Crystal, Space group, Case, Theory, Remark, Result
Co3PtNi2, "P3m1, no. 156", -, r2SCAN meta-GGA, -, net moment 1.23 μB/atom
MnRu3, "Pmmn, no. 59", "(001) in-plane biaxial strain of +2.4%, no out-of-plane cell relaxation", r2SCAN meta-GGA, doubtful, mean distance to the nearest neighbour 2.638 Å; shortest distance from Mn to its first shell of neighbours 2.627 Å; longest distance from Mn to its first shell of neighbours 2.724 Å